First-principles data

rev-vdW-DF2//r²SCAN+rVV10 run on amorphous SiO2 with 4.1 OH per nm², carrying the product of O-H* + Ru(acac)2(CO)2 → O-Ru(acac)(CO)2* + Hacac, reaction Ru(acac)(CO)2* + H2 → RuH(CO)2* + Hacac, surface cell area 1.45 nm² (remark: not checked against measurements; one patch of a glass that a learned potential made; the precursor's own reaction is doubtful; the slab has a lower form) finished: activation barrier relative to the adsorbed state = 0.82 eV, E_TS − E(separated reactants) = 0.14 eV, reaction energy to the adsorbed products, relative to the separated reactants = -0.85 eV, reaction energy between isolated reactants and isolated products = 0.63 eV, E(separated products) − E(separated reactants), with the surface annealed = 0.49 eV, reaction energy for desorption of the gaseous product = 1.48 eV
transition-state theory on r²SCAN+rVV10 run on bare TiN(100), Mo(CO)6 adsorbed on a full inhibitor layer of benzenethiol (bound by PhSH → C6H5S* + ½ H2; 2.8 per nm²), less one molecule per cell,, 1.78 nm² cell (remark: not checked against measurements; its electronic state is in doubt; with estimated vibrations) finished: Arrhenius activation energy for molecular desorption (250 °C) = 0.98 eV, log10(A_des / s⁻¹) for molecular desorption at 250 °C = 18.9, 150 °C rate constant for desorption as the intact molecule, as log10(k/s⁻¹) = 7.2, 250 °C rate constant for desorption as the intact molecule, as log10(k/s⁻¹) = 9.4, 350 °C rate constant for desorption as the intact molecule, as log10(k/s⁻¹) = 10.9